DFT-r2SCAN predicts that the (100) La2Cu5Ga3 surface in Pm has a surface energy γ of 1.27 J/m². r2SCAN+rVV10 gives the (310) surface of KBa4Sb3O in I4/mcm (remark: may be polar) a surface energy γ of 0.64 J/m². DFT-r2SCAN gives the (100) surface of AgSi29N40 in P1 a surface energy γ of 2.24 J/m². DFT-r2SCAN gives the (100) Pb8Zr4Ti3SnO24 surface in I4mm a surface energy γ of 0.85 J/m².